Calculated properties

N_{O}–N_{O} in hexagonal germanium dioxide (most favourable atomic arrangement for each defect charge) was studied in r2SCAN (remark: the pair may not be bound; its two charges lie on unlike sites or axes; not checked against measurements), where its (2-/0) charge transition level above the VBM equals 3.33 eV, its ∂(ε(0/-2) − E_VBM)/∂P equals 66 meV/GPa and its pressure dependence of the (0/-2) level depth below E_C, d(E_C − E_T)/dP equals -24 meV/GPa.
interstitially incorporated Mo in amorphous TeO₂ (average of the lowest-energy sites of the cells) was studied in PBEsol on r²SCAN geometries (remark: not checked against measurements; a learned potential made the glass), where its (4+/6+) charge transition level above the VBM equals 1.11 eV.
A V_{Al} center in theta-alumina (C2/m) (Al sublattice position coordinated by 4 O atoms, mean separation 1.77 Å, total spin magnetization 2 μB (charge state -1), 1 μB (charge state -2), metastable state of the -1 defect) was studied in HISS (remark: this method missed its lab check), where its (2-/1-) charge transition level above the VBM equals 2.18 eV and its (2-/1-) charge transition level below the CBM equals 5.65 eV.
Al on Si's site next to Se on Si's site in diamond cubic Si (Fd-3m) (net spin 0 μB at charge +1 and 1 μB at charge 0) was studied in HSE06, where its (0/1+) charge transition level above the VBM equals 0.93 eV and its donor ionization energy (0/1+) equals 0.21 eV.